Calculated properties

With DFT (PBEsol), we obtain for titanium-doped HfO₂ in the polar Pca2_1 phase, Ti on 12.5% of cation sites ((001) film at +2% biaxial strain, one quasi-random Hf28Ti4O64 cell, uniform polarization reversal with the polar and spacer layers swapping roles) (remark: not checked against measurements) an energy barrier to polarisation reversal, ΔEb of 0.6 meV per formula unit, a total energy change on polarization reversal with the dopant configuration frozen of -3.1 meV per formula unit and a ½ΔP on switching, c-axis component of 40.4 μC/cm².